DFT results

compound, functional, remark, result
Al_Mo in free-standing monolayer 2H-MoS2, r²SCAN+rVV10, "a lower bound, as the guest's own compounds aren't counted; not checked against measurements", "formation energy when neutral (Mo-rich, with Al from fcc Al) 3.18 eV; formation energy when neutral (S-rich, with Al from fcc Al) 0.40 eV"
single Ge-for-B substitution adjacent to adsorbed atomic hydrogen in a monolayer of hexagonal BN in vacuum, HSE, "depends on the cell's size; a lower bound, as the guest's own compounds aren't counted; not checked against measurements", "formation energy when neutral (B-rich, with Ge from diamond-structure Ge and H from H2 gas) 3.54 eV; formation energy when neutral (N-rich, with Ge from diamond-structure Ge and H from H2 gas) 0.87 eV"
Se-adatom defect on free-standing monolayer GeSe in the puckered phase, HSE, not checked against measurements, formation energy when neutral (from solid Se) 0.20 eV; formation energy when neutral (Ge-rich) 0.56 eV; formation energy when neutral (Se-rich) 0.20 eV
Cr on W's site beside O on Se's site in free-standing monolayer 2H-WSe2, rev-vdW-DF2, "its spin or shape changed in this method; a lower bound, as the guest's own compounds aren't counted; not checked against measurements", "formation energy when neutral (W-rich, with Cr from bcc Cr and O from O2 gas) -2.11 eV; formation energy when neutral (Se-rich, with Cr from bcc Cr and O from O2 gas) -2.85 eV"
Br adsorbed on free-standing single-layer 2H-WS2, rev-vdW-DF2, not checked against measurements, formation energy when neutral (from solid Br) 0.76 eV
substitutional defect Bi_Ga in an unsupported GaS sheet one monolayer thick, r²SCAN+rVV10, not checked against measurements, formation energy when neutral (from solid Bi and solid Ga) 2.73 eV
Cl on Se's site in free-standing monolayer InSe, r²SCAN+rVV10, depends on the cell's size; not checked against measurements, formation energy when neutral (from Cl2 gas and solid Se) 0.53 eV
NO on Te's site in free-standing monolayer 2H-MoTe2, r²SCAN+rVV10, not checked against measurements, "formation energy when neutral (from N2 gas, O2 gas and solid Te) 0.12 eV"
Pd_Se in free-standing monolayer 2H-MoSe2, HSE, a hybrid suits the metal reservoir poorly; not checked against measurements, formation energy when neutral (from fcc Pd and solid Se) 2.29 eV
Br substitutional at the S site of freestanding single-layer 1T-HfS2, r²SCAN+rVV10, depends on the cell's size; not checked against measurements, formation energy when neutral (from solid Br and α-S) 0.49 eV
"O-doped Janus 2H-WSSe monolayer, O on the Se sublattice, free-standing", r²SCAN+rVV10, not checked against measurements, formation energy when neutral (from O2 gas and solid Se) -2.05 eV
Co on Pd's site in free-standing monolayer PdSe2 (pentagonal), rev-vdW-DF2, not checked against measurements, formation energy when neutral (from hcp Co and fcc Pd) 0.83 eV
Au adsorbed on free-standing single-layer SnO, HSE, not checked against measurements, formation energy when neutral (from fcc Au) 1.60 eV
O adsorbed on free-standing single-layer GaTe, r²SCAN+rVV10, the same atoms are lower as another defect; not checked against measurements, formation energy when neutral (from O2 gas) -0.72 eV
free-standing single layer of 1T-PtSe2 with one adsorbed platinum atom, HSE, a hybrid suits the metal reservoir poorly; not checked against measurements, formation energy when neutral (from fcc Pt) 2.19 eV; formation energy when neutral (Pt-rich) 2.19 eV; formation energy when neutral (Se-rich) 3.74 eV
Re on W's site in free-standing monolayer 2H-WTe2, rev-vdW-DF2, not checked against measurements, formation energy when neutral (from hcp Re and bcc W) 0.96 eV
Cd substitutional at the Sn site of freestanding single-layer 1T-SnS2, HSE, not checked against measurements, formation energy when neutral (from hcp Cd and α-Sn) 1.77 eV